| Formula | Symmetry | Method | Redness a* less yellowness b* |
|---|---|---|---|
| B₆Ni₁₂Pr | Cmc2₁ | r2SCAN | -7.0 |
| MgCoGa2 | I4/mmm | r2SCAN+rVV10 | 7.0 |
| orthorhombic Ba₂Cu₃LaO₇ | - | r2SCAN | 4.0 |
| GeLiMg₄Pd₄Sb₃ | Pmm2 | r2SCAN+rVV10 | 8.0 |